Task: estimate the transition-state theory on HSE06-D3(BJ)//r²SCAN+rVV10 result for the reaction O-H* + HfCl4 → O-HfCl3* + HCl at a full inhibitor layer of butanethiol (bound by BuSH + OH* → C4H9S* + H2O; 5.2 per nm²) on amorphous InGaZnO4 with 6.9 OH/nm² (1.16 nm² cell, gas at 10 Pa) (remark: not checked against measurements; a higher saddle may lie on the way; from a constrained structure, not a true saddle; one patch of a glass that a learned potential made; the slab has a lower form; the true top may be higher; with estimated vibrations).
Answer: base-10 logarithm of the per-site net rate in s⁻¹ at 150 °C, assuming no competing reactions -7.5, base-10 logarithm of the per-site net rate in s⁻¹ at 250 °C, assuming no competing reactions -6.4 and base-10 logarithm of the per-site net rate in s⁻¹ at 350 °C, assuming no competing reactions -5.7

Q: What does r²SCAN-D4//ωB97X-D3(BJ) give for the reaction SiBr2I(g) → SiBrI(g) + Br(g) (remark: not checked against measurements)?
A: The bond cleavage energy at 0 K is 2.52 eV.

Task: estimate the HSE06 on r²SCAN geometries result for Ti_Si at the Si core of the basal-plane 90° Shockley partial dislocation in hexagonal SiC (P63mc) (4H polytype, Burgers vector 1/3⟨1-100⟩, line along ⟨11-20⟩, glide plane (0001), core structure: glide set, with the double-period reconstruction, one defect per 12.3 Å of line) (remark: not checked against measurements).
Answer: lowest-formation-energy charge state in the dislocation core, E_F at midgap 0.00 e, stable q (bulk site, E_F − E_V = E_g/2) 0.00 e, charge transition level ε(+2/0) at the dislocation core, relative to the bulk VBM 0.82 eV, charge transition level ε(0/-1) at the dislocation core, relative to the bulk VBM 2.39 eV and Fermi level above the bulk VBM at which the defect in the bulk changes between charge states 0 and -1 3.00 eV

Q: What does PBEsol ΔSCF on r²SCAN+rVV10 geometries give for a C atom (bonded to H and 2 C; one of 4 alike) of intact adsorbed RuCp2 on TiSi2(001) (Strukturbericht C54, clean surface) (coverage 0.64 per nm²) (remark: its lab check passed, but had no case like this; the thin slab distorts; the surface is metastable, as it has a lower form; partly dissociated, with a bond stretched by over 18%; a charge-transfer final state, so the main line may lie higher)?
A: The BE(C 1s) relative to the Fermi edge with single-line experimental calibration is 284.21 eV.

Q: What does r²SCAN + dilute-defect thermodynamics give for hexagonal TaSi2 (P6222) (0.2 at.% excess Si) (remark: this method missed its lab check on diffusion in compounds; a lower path may exist)?
A: The Q_eff for basal-plane diffusion via Ta vacancies at 300 °C, E_f + E_m is 5.51 eV, the apparent basal-plane diffusion activation energy at 300 °C, Si antisite–vacancy complex mechanism, formation plus migration is 4.98 eV, the in-plane (⟂ c) effective diffusion activation energy at 300 °C, divacancy mechanism, including formation and migration terms is 5.92 eV and the in-plane (basal) effective diffusion activation energy for interstitial Ta at 300 °C, sum of formation and migration energies is 9.92 eV.

Task: estimate the r2SCAN result for Pca21-phase Hf0.5Zr0.5O2 doped with 6.25% Y and 6.25% Sc (cation-site basis) and containing 3.12% compensating O vacancies (O-site basis) (stress-free, one quasi-random Hf14Zr14Y2Sc2O62 cell, single domain, axis 1 the long one and 3 along the polarization as counted from fluorite) (remark: not checked against measurements; the polar phase is strongly distorted).
Answer: e31 4.32 C m⁻², e32 -0.98 C m⁻², e15 0.27 C m⁻² and e24 1.09 C m⁻²

Q: What does r2SCAN give for the 180° domain wall on (010) in polar orthorhombic (Pca21) HfO2 (with the tetragonal pattern reversed and the polar layers shifted by half a cell, at -1% biaxial strain across the polar axis) (remark: not checked against measurements; a lower form on the path isn't counted)?
A: The γ_DW is 307.5 mJ/m² and the barrier for the whole wall to move one step, with oxygen staying in its cation tetrahedron is 536.3 mJ/m².

Task: estimate the transition-state theory on rev-vdW-DF2//r²SCAN+rVV10 result for tetrakis(dimethylamido)zirconium adsorbed on a full inhibitor layer of bis(dimethylamino)dimethylsilane (bound by SiMe2(NMe2)2 + H* → SiC4H12N* + C2H7N; 2.1 per nm²), less one molecule per cell, on amorphous SiO2 with 4.1 OH per nm² (1.45 nm² cell) (remark: not checked against measurements; one patch of a glass that a learned potential made; the reference layer relaxed to a lower form; the slab has a lower form; with estimated vibrations).
Answer: log10 of the molecular desorption rate constant in s⁻¹ at 150 °C 12.1

Task: estimate the HSE06-D3(BJ)//r²SCAN+rVV10 result for the reaction H* + H* → H2(g) (recombinative desorption) at neighbouring atoms of two dimers in one row (Ge-H and Ge-H) on otherwise clean Si(001)-2×1, with its top three layers of Ge (2.36 nm² cell) (remark: not checked against measurements; a state with two lone dangling bonds may have a lower, spin-polarized form; includes a rearrangement after desorption).
Answer: energy of desorption of the gaseous product -0.22 eV

Q: What does ωB97M-V//ωB97X-D3(BJ) give for gaseous CH3CH2OSi(CH2CH2CH2)(OCH2CH3)2 (remark: not checked against measurements)?
A: The EA_ad (rearranged anion structure) is 1.31 eV.

Task: estimate the PBE0-D3(BJ) result for the gas-phase reaction cyclo[CH(SiH3)CHCHCHCH] → cyclo[C(SiH2)CHCHCHCH] + H2 (remark: the same calculation in ωB97M-V missed its lab check on main-group barriers).
Answer: ΔH‡ at 298 K for one step 291.0 kJ mol⁻¹ and one-step entropy of activation (298 K, 1 bar) 6 J/(mol K)

Task: estimate the TASK result for a Si dangling bond (backed by two Si and one O) with Sb in place of the Si near the interface of HfO2 on Si(001) (0.5 Å into the Si from interface 1, the upper (001) face of Si against HfO2) (remark: one site in one model; shallow levels aren't counted).
Answer: equilibrium charge state at E_F = E_VBM of Si 0.00 e and stable charge state with the Fermi level at the conduction band minimum of Si -2 e

Task: estimate the r²SCAN ΔSCF on r²SCAN+rVV10 geometries result for an N atom (bonded to 3 H, and to Si of the surface) of intact adsorbed NH3 on Si(100)-p(2×2) (clean, buckled dimers) (coverage 0.85 per nm²) (remark: not checked against measurements).
Answer: N 1s binding energy shift relative to N bonded to 3 H in gas-phase NH3 1.38 eV, initial-state contribution to the nitrogen 1s chemical shift from nitrogen with 3 bonded hydrogen neighbours in NH3 vapour 4.31 eV and N 1s final-state shift (screening part only) vs. N bonded to 3 H in NH3(g) -2.93 eV

Q: What does r²SCAN+rVV10 give for the reaction RuCp2 → C10H9Ru* + H* (by C-H scission; RuCp2 = bis(cyclopentadienyl)ruthenium) on bare tungsten(110) (1.13 nm² cell) (remark: crowded by its periodic images)?
A: The Bader net atomic charge of the reacting W at the saddle point is 0.26 e, the Bader net atomic charge of the reacting C at the saddle point is -0.39 e and the Bader net atomic charge of the reacting H at the saddle point is -0.15 e.

Task: estimate the PBE0-D3(BJ)//ωB97X-D3(BJ) result for gaseous W(CO)3(N2)⁺ (doublet, cation of: tricarbonyl(dinitrogen)tungsten).
Answer: ΔE_el(doublet → quartet) 0.38 eV

Task: estimate the PBE0-D3(BJ) result for the gas-phase reaction GeCl3(NiPr2) → GeHCl3 + iPrN=CMe2 (remark: not checked against measurements).
Answer: ΔH(298 K) of reaction 94.0 kJ mol⁻¹ and reaction entropy at 298 K and 1 bar 190 J/(mol K)